DFT results

Ta4InC2As (P-6m2) / MS-B86bl / E_form: -0.49 eV atom⁻¹
InPbTe2 (P4/mmm) / HSE06 (remark: doubtful: it includes the strain energy of another functional's geometry) / E_form: -0.38 eV atom⁻¹
ScSbSTe2 (Cm) / LDA (remark: doubtful: it includes the strain energy of another functional's geometry) / E_form: -0.44 eV atom⁻¹
La4H11F (Cm) / HSE06 (remark: doubtful: it includes the strain energy of another functional's geometry) / E_form: -0.96 eV atom⁻¹
BaAl2Sn2O8 (P-3) / LAK / E_form: -2.61 eV atom⁻¹
Ta4VCr5 (P4/mmm) / r2SCAN+rVV10 / E_form: 0.10 eV atom⁻¹
Cu5NiAl6 (Cmmm) / r2SCAN / E_form: -0.29 eV atom⁻¹
MgBeZn2Se4 (Aem2) / r2SCAN / E_form: -1.00 eV atom⁻¹
Hf3FeRh2 (P4/mmm) / WC (remark: doubtful: it includes the strain energy of another functional's geometry) / E_form: -0.68 eV atom⁻¹
Mg3PN3 (P6_3/mmc) / PET-OMat-S (machine-learned potential) / E_form: -0.45 eV atom⁻¹
LuCuP2 (P4/nmm) / MACE-MPA-0 (machine-learned potential) / E_form: -0.86 eV atom⁻¹
TiCu6Al (Pmm2) / vdW-DF-C09 / E_form: -0.13 eV atom⁻¹